{"formula": "Al₂Mn₃Si", "sg": "Cmmm", "case": "cell parameters taken from Mn₃Al₂Ge", "xc": "PBEsol", "density of states within about 0.2 eV of the Fermi level [states/eV per atom]": 0.563, "spin polarisation near the Fermi level [%]": -41.31, "largest spin moment on one atom [μB]": 2.173, "magnetocrystalline anisotropy (positive for an easy axis) [meV/atom]": -0.089, "magnetocrystalline anisotropy per volume (positive for an easy axis) [MJ/m³]": -1.125, "orbital moment of the most magnetic element [μB]": 0.023}
{"formula": "ZnCrHf₂", "sg": "P4/mmm", "case": "cell parameters taken from Ti₂CrZn", "xc": "WC", "density of states within about 0.2 eV of the Fermi level [states/eV per atom]": 0.884, "mean Fermi velocity [10⁵ m/s]": 3.437}
{"formula": "ZnAg₂SiSTe₃", "sg": "Cm", "xc": "revPBE0", "computed band gap [eV]": 1.63}
{"formula": "Co₃CrSb₄", "sg": "P-3m1", "case": "moments aligned ↑↑↓", "xc": "PBEsol", "mean distance to the nearest neighbour [Å]": 2.557}
{"formula": "Pb₅SSe₄", "sg": "Immm", "xc": "SevenNet-0 (machine-learned potential)", "lowest optical phonon at the zone centre (negative if imaginary) [cm⁻¹]": -52.02}
{"formula": "SrSb₄O₆Br₂", "sg": "I4/mmm", "xc": "PBEsol+D3(BJ)", "computed band gap [eV]": 0.00}
{"formula": "ZnMg₃Ba₄", "sg": "P4/mmm", "xc": "r2SCAN", "volume [Å³/atom]": 39.7}
{"formula": "Lu₂Ba₂O₅", "sg": "Ima2", "xc": "r2SCAN", "lattice constant a [Å]": 16.57, "lattice constant b [Å]": 6.326, "lattice constant c [Å]": 6.144, "density [g/cm³]": 7.267, "mean distance to the nearest neighbour [Å]": 2.256}
{"formula": "K₃SF", "sg": "Pm-3m", "xc": "PBEsol+D3(BJ)", "mean electron mass [m_e]": 0.33}
{"formula": "Pd2AgCu3", "sg": "I4/mmm", "xc": "r2SCAN+D3(BJ)", "energy of formation [eV/atom]": -0.08}
{"formula": "Fe₄ULiAs₄", "sg": "Cmmm", "xc": "PBEsol+SOC", "remark": "doubtful", "density of states within about 0.2 eV of the Fermi level [states/eV per atom]": 1.088, "largest spin moment on one atom [μB]": 0.008}
{"formula": "Ni5Co2Ag4", "sg": "Cm", "xc": "r2SCAN", "net moment [μB/atom]": 0.64}
{"formula": "Na₂BrI", "sg": "R-3m", "case": "ordered P2/m structure with 50% unlike-atom pairs", "xc": "HSE12", "energy relative to the R-3m order [meV/atom]": 0.000}
{"formula": "AlZnCsP₂", "sg": "C2/m", "xc": "HSE06", "computed smallest direct gap [eV]": 2.207}
{"formula": "monoclinic BiBaO₃", "sg": "C2/m", "case": "(001)-plane biaxial strain: +3%, cell clamped out of plane", "xc": "PBEsol", "density of states within about 0.2 eV of the Fermi level [states/eV per atom]": 0.068, "energy relative to the unstrained cell [meV/atom]": 20.65, "mean in-plane stress, positive in tension [GPa]": 6.644}
{"formula": "LaF3", "sg": "P63/mmc", "case": "-2% uniaxial strain along [0001]", "xc": "PBEsol", "computed band gap [eV]": 6.22, "experiment": "unstrained LaF3 (P-3c1): band gap = 9.7 eV"}